1. the reaction CCCHCO* → CHCC* + CO* on Ir(100): harmonic transition-state theory on r2SCAN+rVV10//rev-vdW-DF2 (remark: the same calculation in rev-vdW-DF2 missed its lab check on barriers) decadic logarithm of the forward rate coefficient in s⁻¹ at 200 °C 5.1, decadic logarithm of the forward rate coefficient in s⁻¹ at 300 °C 6.6, decadic logarithm of the forward rate coefficient in s⁻¹ at 400 °C 7.7, base-10 logarithm of the per-site reverse rate constant in s⁻¹ at 300 °C and unit coverages 1.3
2. oxygen vacancy near the HfO₂/Si(001) interface, 6.5 Å into the amorphous HfO2 from interface 1, the upper (001) face of Si against HfO2, total charge +2, reaction: H in the O vacancy + H on a nearby anion → the vacancy + H2: DFT-r2SCAN (remark: one path at one site in one model; the H2 is bound to the site; a doubtful saddle; no saddle lies above both ends; not checked against measurements) forward reaction barrier 0.96 eV
3. SiMe3(NMe2) adsorbed on GaN(10-10), with one F on each top Ga and one H on each top N, adsorbed without dissociation, 1.01/nm²: ωB97M-V//r2SCAN+rVV10 (remark: not checked against measurements) adsorption energy, defined as E(adsorbate/surface) − E(surface) − E(free adsorbate) -0.77 eV
4. Zn_1 on Ru(10-10): DFT-PBEsol (remark: the same calculation in r2SCAN+rVV10 missed its lab check on metal adatoms) adsorption energy relative to the free atom (negative = bound) -2.301 eV
5. α-cristobalite SiO2(101) with 4.9 single silanols per nm², band of the Si-O stretch of OH bonded to Si (2 modes per cell) at the reacting site after the step Hf-O-H* + GaMe3 → Hf-O-GaMe2* + CH4 (earlier: HfCl4 binds at O-H and loses Cl as HCl, then H2O replaces the grafted group's Cl with OH, releasing HCl (three times)), 1.6 nm² cell: r2SCAN+rVV10 (remark: such values missed their lab check in r2SCAN+rVV10; the product may have lower forms) ω_harm (lowest mode of the band) 944 cm-1, ν̃_harm of the band's highest-wavenumber component 959 cm-1, harmonic frequency ω seen with the IR field perpendicular to the surface plane 954 cm-1, harmonic vibrational wavenumber for polarisation in the surface plane 946 cm-1
6. hydrolytic cleavage of the germanium–silicon bond of the SiGe model compound GeH₂(OH)-SiH₃ by H₃O⁺ in aqueous acid, with 3 extra water molecules treated explicitly, 1 mol L⁻¹ etchant, direct pathway involving no adduct: ωB97M-V/C-PCM//B3LYP-D4 (remark: this method missed its lab check; probably too high, as the hydronium must stay beside the bond) Gibbs free energy of association of the separated reactants into the reactant complex at 25 °C 19.4 kJ mol⁻¹, relative Gibbs energy of the TS at 25 °C (Ge-O formation, Ge-Si cleavage and 4 H transfers, separated reactants = 0) 213.0 kJ mol⁻¹, G_rel of the product complex (25 °C, reference: infinitely separated reactants) 12.7 kJ mol⁻¹
7. reaction Ta((CH3)3CN)(N(CH3)2)2(NH)* + H* → Ta((CH3)3CN)(N(CH3)2)(NH)* + HN(CH3)2* on N-terminated ε-TaN(10-11): rev-vdW-DF2 length of the breaking Ta-N bond in the transition state 3.29 angstrom, N-H bond length in the transition state (forming bond) 1.38 angstrom, magnitude of the TS imaginary frequency with the slab atoms held fixed 1154 cm-1, net Bader charge on the adsorbate in the activated complex -0.86 e, change in forward activation energy on including zero-point energy -0.06 eV
8. a-In–Ga–Zn–O with cation ratio In:Ga:Zn = 1:1:2, O atom (bonded to 1 In and 2 Ga; 3.03 Å from the defect) at an O vacancy holding one H (charge +1; as H on metal; the missing O was bonded to 2 Ga and 1 Zn; nearest metals Ga at 1.7 Å, Zn at 2.1 Å, Ga at 2.4 Å, Zn at 3.5 Å and Zn at 3.6 Å): LAK on r2SCAN geometries (remark: such values missed their lab check; a learned potential made the glass) nuclear quadrupole coupling constant C_Q of ¹⁷O 4.71 MHz